With r²SCAN-D4//rev-vdW-DF2, we obtain for solid Ir(C8H13O3)3 (C8H13O3 has SMILES CC([O-])=CC(=O)OC(C)(C)C) (molecular solid, space group: P21/c, formula units per primitive cell: 4, packing: hypothetical, from the Fe analog) (remark: the same calculation in rev-vdW-DF2 missed its lab check on differences between like compounds) a static-lattice sublimation energy of 142.0 kJ mol⁻¹, a latent heat of sublimation at 298 K, estimated by subtracting 2RT from the static energy of 137.1 kJ mol⁻¹ and a D4 dispersion correction to the static sublimation energy of 106.2 kJ mol⁻¹. With r²SCAN-D4//rev-vdW-DF2, we obtain for solid Fe(C18H26Si) (C18H26Si has SMILES CC1(C)C=C[C-]([Si](C)(C)[C-]2C=CC(C)(C)C=C2)C=C1) (molecular solid, space group: P21/c, formula units per primitive cell: 4) (remark: the same calculation in rev-vdW-DF2 missed its lab check on differences between like compounds) a static-lattice sublimation energy of 93.8 kJ mol⁻¹, a latent heat of sublimation at 298 K, estimated by subtracting 2RT from the static energy of 88.9 kJ mol⁻¹ and a D4 dispersion correction to the static sublimation energy of 69.1 kJ mol⁻¹. Calculations on solid Cu(tmeda)(C6F12O3) (C6F12O3 has SMILES [O-]C(OC([O-])(C(F)(F)F)C(F)(F)F)(C(F)(F)F)C(F)(F)F) (crystal type: molecular, space group: P1, formula units per primitive cell: 2) with PBE0-D4//rev-vdW-DF2 (remark: the same calculation in rev-vdW-DF2 missed its lab check on differences between like compounds) yield a static-lattice sublimation energy of 128.0 kJ mol⁻¹, a latent heat of sublimation at 298 K, estimated by subtracting 2RT from the static energy of 123.0 kJ mol⁻¹ and a D4 dispersion correction to the static sublimation energy of 93.8 kJ mol⁻¹. Calculations on the sublimation 1/2 Mg2(hmds)2(C7H12N3)2(s) → MgC13H30N4Si2(g) (C7H12N3 has SMILES C1CN=C2[N-]CCCN2C1) (molecular crystal, space group Pbca, 4 formula units per primitive cell, an ordered model of a disordered crystal) with r²SCAN+rVV10//rev-vdW-DF2 (remark: the same calculation in rev-vdW-DF2 missed its lab check on differences between like compounds) yield a static-lattice sublimation energy of 206.7 kJ mol⁻¹ and a latent heat of sublimation at 298 K, estimated by subtracting 2RT from the static energy of 201.7 kJ mol⁻¹. Calculations on solid C24H54Ge3O3 (SMILES C[C](C)(C)[Ge]1([C](C)(C)C)[O][Ge]([C](C)(C)C)([C](C)(C)C)[O][Ge]([C](C)(C)C)([C](C)(C)C)[O]1) (molecular solid, space group: R-3c, formula units per primitive cell: 2, packing: hypothetical, from the Si analog) with r²SCAN+rVV10//rev-vdW-DF2 (remark: the same calculation in rev-vdW-DF2 missed its lab check on differences between like compounds) yield a static-lattice sublimation energy of 159.4 kJ mol⁻¹ and a latent heat of sublimation at 298 K, estimated by subtracting 2RT from the static energy of 154.5 kJ mol⁻¹. With r²SCAN+rVV10//rev-vdW-DF2, we obtain for the sublimation Ni3(hfac)6(s) → Ni3(hfac)6(g) (molecular crystal, space group P21/c, 4 formula units per primitive cell, an ordered model of a disordered crystal) (remark: the same calculation in rev-vdW-DF2 missed its lab check on differences between like compounds) a static-lattice sublimation energy of 226.9 kJ mol⁻¹ and a latent heat of sublimation at 298 K, estimated by subtracting 2RT from the static energy of 221.9 kJ mol⁻¹. Calculations on the sublimation 1/2 Ga2(C11H23NO3)2(Me)2(s) → GaC12H26NO3(g) (C11H23NO3 has SMILES COCCN(CC(C)(C)[O-])CC(C)(C)[O-]) (1-formula-unit primitive cell of a hypothetical P-1 molecular crystal, packed as in the analogous Al compound) with PBE0-D4//rev-vdW-DF2 (remark: the same calculation in rev-vdW-DF2 missed its lab check on differences between like compounds) yield a static-lattice sublimation energy of 154.0 kJ mol⁻¹ and a ΔH<sub>subl</sub> at T = 298 K of 148.3 kJ mol⁻¹. With r²SCAN+rVV10//rev-vdW-DF2, we obtain for the sublimation Al2(C6H14NO)2(tBu)4(s) → Al2(C6H14NO)2(tBu)4(g) (C6H14NO has SMILES CC(C)(C)NCC[O-]) (molecular solid, space group: P21/c, formula units per primitive cell: 2, packing: hypothetical, from the Ga analog) (remark: the same calculation in rev-vdW-DF2 missed its lab check on differences between like compounds) a static-lattice sublimation energy of 170.0 kJ mol⁻¹ and a latent heat of sublimation at 298 K, estimated by subtracting 2RT from the static energy of 165.0 kJ mol⁻¹. With PBE0-D4//rev-vdW-DF2, we obtain for solid Ru(C17H29)(CO)2H (C17H29 has SMILES CC(C)c1c[c-](C(C)C)c(C(C)C)c1C(C)C) (molecular solid, space group C2/c, 4 f.u. per primitive cell, ordered approximation to the disordered crystal) (remark: the same calculation in rev-vdW-DF2 missed its lab check on differences between like compounds) a static-lattice sublimation energy of 98.1 kJ mol⁻¹, a ΔH<sub>subl</sub> at T = 298 K of 93.6 kJ mol⁻¹ and a D4 dispersion correction to the static sublimation energy of 112.3 kJ mol⁻¹. With PBE0-D4//rev-vdW-DF2, we obtain for solid Ga(C13H25N2)(Me)2 (C13H25N2 has SMILES CC(=CC(C)=NC(C)(C)C)[N-]C(C)(C)C) (molecular crystal, space group Fdd2, 2 formula units per primitive cell, hypothetical packing copied from the Al analogue) (remark: the same calculation in rev-vdW-DF2 missed its lab check on differences between like compounds) a static-lattice sublimation energy of 98.4 kJ mol⁻¹, a latent heat of sublimation at 298 K, estimated by subtracting 2RT from the static energy of 93.5 kJ mol⁻¹ and a D4 dispersion correction to the static sublimation energy of 109.8 kJ mol⁻¹. With rev-vdW-DF2, we obtain for solid Fe(C5Me5)(C4H4N) (C4H4N has SMILES c1cc[n-]c1) (molecular crystal, space group P21/c, 4 formula units per primitive cell, an ordered model of a disordered crystal) (remark: this method missed its lab check on differences between like compounds; this functional's sublimation energies depend on the pseudopotentials) a static-lattice sublimation energy of 101.6 kJ mol⁻¹, a ΔH<sub>subl</sub> at T = 298 K of 95.9 kJ mol⁻¹, a rigid-molecule static sublimation energy (in-crystal molecular geometry) of 105.8 kJ mol⁻¹ and an energy change upon gas-phase geometry optimization of a molecule extracted from the crystal of -4.3 kJ mol⁻¹. Calculations on the sublimation 1/2 Mg2(C9H21Si2)4(s) → MgC18H42Si4(g) (C9H21Si2 has SMILES C[Si](C)(C)C=C[CH-][Si](C)(C)C) (molecular crystal, space group P21, 2 formula units per primitive cell) with PBE0-D4//rev-vdW-DF2 (remark: the same calculation in rev-vdW-DF2 missed its lab check on differences between like compounds) yield a static-lattice sublimation energy of 151.6 kJ mol⁻¹ and a latent heat of sublimation at 298 K, estimated by subtracting 2RT from the static energy of 146.6 kJ mol⁻¹. Calculations on solid Ti(C16H29Si)(C7H7) (C16H29Si has SMILES Cc1c(C(C)C)c(C(C)C)c(C)[c-]1[Si](C)(C)C, C7H7 has SMILES C1=CC=C[CH-]C=C1) (molecular crystal, space group Cmce, 4 formula units per primitive cell, hypothetical packing copied from the Zr analogue) with r²SCAN+rVV10//rev-vdW-DF2 (remark: the same calculation in rev-vdW-DF2 missed its lab check on differences between like compounds) yield a static-lattice sublimation energy of 138.8 kJ mol⁻¹ and a latent heat of sublimation at 298 K, estimated by subtracting 2RT from the static energy of 133.9 kJ mol⁻¹. Calculations on solid Cr(C12H18)(CO)3 (C12H18 has SMILES Cc1c(C)c(C)c(C)c(C)c1C) (Pbca molecular crystal, 8 f.u. per primitive cell) with PBE0-D4//rev-vdW-DF2 (remark: the same calculation in rev-vdW-DF2 missed its lab check on differences between like compounds) yield a static-lattice sublimation energy of 109.1 kJ mol⁻¹, a ΔH<sub>subl</sub> at T = 298 K of 104.3 kJ mol⁻¹ and a D4 dispersion correction to the static sublimation energy of 107.2 kJ mol⁻¹. With r²SCAN-D4//rev-vdW-DF2, we obtain for solid W(C12H21N2)2(NtBu)O (C12H21N2 has SMILES Cc1c(C(C)(C)C)n[n-]c1C(C)(C)C) (molecular solid, space group: P-1, formula units per primitive cell: 4, packing: hypothetical, from the Mo analog) (remark: the same calculation in rev-vdW-DF2 missed its lab check on differences between like compounds) a static-lattice sublimation energy of 144.9 kJ mol⁻¹, a latent heat of sublimation at 298 K, estimated by subtracting 2RT from the static energy of 139.9 kJ mol⁻¹ and a D4 dispersion correction to the static sublimation energy of 105.3 kJ mol⁻¹. Calculations on solid Cr(C10H12O)(CO)3 (C10H12O has SMILES OC1CCCc2ccccc21) (molecular solid, space group: P21/c, formula units per primitive cell: 8) with r²SCAN+rVV10//rev-vdW-DF2 (remark: the same calculation in rev-vdW-DF2 missed its lab check on differences between like compounds) yield a static-lattice sublimation energy of 139.6 kJ mol⁻¹ and a latent heat of sublimation at 298 K, estimated by subtracting 2RT from the static energy of 134.6 kJ mol⁻¹. With rev-vdW-DF2, we obtain for solid Re(C10H15)(CO)3 (C10H15 has SMILES CC1=C(C)CC(C)=C(C)[CH-]1) (molecular solid, space group: P21/c, formula units per primitive cell: 4, packing: hypothetical, from the Mn analog) (remark: this method missed its lab check on differences between like compounds; this functional's sublimation energies depend on the pseudopotentials) a static-lattice sublimation energy of 97.9 kJ mol⁻¹, a ΔH<sub>subl</sub> at T = 298 K of 93.1 kJ mol⁻¹, a rigid-molecule static sublimation energy (in-crystal molecular geometry) of 99.9 kJ mol⁻¹ and an energy change upon gas-phase geometry optimization of a molecule extracted from the crystal of -2.0 kJ mol⁻¹. Calculations on the sublimation 2 ZnBr2(s) → Zn2Br4(g) (framework structure, space group I41/acd, 16 formula units per primitive cell) with r²SCAN-D4//rev-vdW-DF2 (remark: the same calculation in rev-vdW-DF2 missed its lab check on differences between like compounds) yield a static-lattice sublimation energy of 191.1 kJ mol⁻¹ and a ΔH<sub>subl</sub> at T = 298 K of 186.1 kJ mol⁻¹. With PBE0-D4//rev-vdW-DF2, we obtain for solid Os(C5Me5)(C11H11) (C11H11 has SMILES Cc1ccc(C)[c-]2cccc12) (molecular solid, space group: P21/c, formula units per primitive cell: 4, packing: hypothetical, from the Ru analog) (remark: the same calculation in rev-vdW-DF2 missed its lab check on differences between like compounds) a static-lattice sublimation energy of 104.7 kJ mol⁻¹, a latent heat of sublimation at 298 K, estimated by subtracting 2RT from the static energy of 99.7 kJ mol⁻¹ and a D4 dispersion correction to the static sublimation energy of 125.4 kJ mol⁻¹. Calculations on the sublimation Ti2(C8H13O3)2(OiPr)6(s) → Ti2(C8H13O3)2(OiPr)6(g) (C8H13O3 has SMILES CC([O-])=CC(=O)OC(C)(C)C) (molecular solid, space group: P-1, formula units per primitive cell: 2, packing: hypothetical, from the Zr analog) with PBE0-D4//rev-vdW-DF2 (remark: the same calculation in rev-vdW-DF2 missed its lab check on differences between like compounds) yield a static-lattice sublimation energy of 133.2 kJ mol⁻¹, a latent heat of sublimation at 298 K, estimated by subtracting 2RT from the static energy of 128.3 kJ mol⁻¹ and a D4 dispersion correction to the static sublimation energy of 175.8 kJ mol⁻¹. With rev-vdW-DF2, we obtain for the Lu(iPr-guan)3 crystal (molecular solid, space group: P-1, formula units per primitive cell: 2, packing: hypothetical, from the Er analog) (remark: this method missed its lab check on differences between like compounds; this functional's sublimation energies depend on the pseudopotentials) a static-lattice sublimation energy of 150.6 kJ mol⁻¹, a ΔH<sub>subl</sub> at T = 298 K of 147.1 kJ mol⁻¹, a rigid-molecule static sublimation energy (in-crystal molecular geometry) of 160.1 kJ mol⁻¹ and an energy change upon gas-phase geometry optimization of a molecule extracted from the crystal of -9.5 kJ mol⁻¹. With rev-vdW-DF2, we obtain for solid Al(C13H25N2)(Me)2 (C13H25N2 has SMILES CC(=CC(C)=NC(C)(C)C)[N-]C(C)(C)C) (molecular crystal, space group Fdd2, 2 formula units per primitive cell) (remark: this method missed its lab check on differences between like compounds; this functional's sublimation energies depend on the pseudopotentials) a static-lattice sublimation energy of 118.2 kJ mol⁻¹, a latent heat of sublimation at 298 K, estimated by subtracting 2RT from the static energy of 113.3 kJ mol⁻¹, a rigid-molecule static sublimation energy (in-crystal molecular geometry) of 120.6 kJ mol⁻¹ and an energy change upon gas-phase geometry optimization of a molecule extracted from the crystal of -2.4 kJ mol⁻¹. With r²SCAN-D4//rev-vdW-DF2, we obtain for the sublimation Al2(CH2SiMe3)4(dmae)2(s) → Al2(CH2SiMe3)4(dmae)2(g) (CH2SiMe3 has SMILES C[Si](C)(C)[CH2-]) (molecular solid, space group: C2/c, formula units per primitive cell: 2, packing: hypothetical, from the In analog) (remark: the same calculation in rev-vdW-DF2 missed its lab check on differences between like compounds) a static-lattice sublimation energy of 158.1 kJ mol⁻¹, a latent heat of sublimation at 298 K, estimated by subtracting 2RT from the static energy of 153.2 kJ mol⁻¹ and a D4 dispersion correction to the static sublimation energy of 112.1 kJ mol⁻¹. Calculations on solid V(iPr-amd)(C5Me5)Cl (molecular solid, space group: P21/c, formula units per primitive cell: 4) with PBE0-D4//rev-vdW-DF2 (remark: the same calculation in rev-vdW-DF2 missed its lab check on differences between like compounds) yield a static-lattice sublimation energy of 109.5 kJ mol⁻¹, a latent heat of sublimation at 298 K, estimated by subtracting 2RT from the static energy of 104.5 kJ mol⁻¹ and a D4 dispersion correction to the static sublimation energy of 116.7 kJ mol⁻¹.